Simulation summary

Within HSE06, substitutional Fe on the Mn site (Fe_Mn) in tetragonal Sr2MnS2F2 [P-4m2] (1 in every 4 substituted) is found to have a calculated gap between filled and empty levels of 2.855 eV, a net spin moment of the cell of 1 μB and a largest spin moment on one atom of 4.373 μB.
F substituting for N in rock-salt InN [Fm-3m] (25% F) was studied in r2SCAN, where its lattice constant a equals 4.835 Å, its mean distance from the doped site to its 6 nearest neighbours equals 2.418 Å and its change in volume per atom equals 11.56 %.